SnAlPd2 (P2_1/c) / r²SCAN / atomic volume: 17.4 Å3/atom
Cr3Co (Pm-3n), -0.8% uniaxial strain along [001] / PET-OMat-S (machine-learned potential) / atomic volume: 11.2 Å3/atom